Calculated properties

optB86b-vdW predicts that Hf6PtAl2 (space group P-62m) (-3% biaxial strain in the (11-20) plane) has a density of states within about 0.2 eV of the Fermi energy of 0.839 states/eV per atom. vdW-DF2 predicts that orthorhombic Cd1 Pt1 Rh2 (space group Cmmm) has a V/N of 17.4 Å³/atom.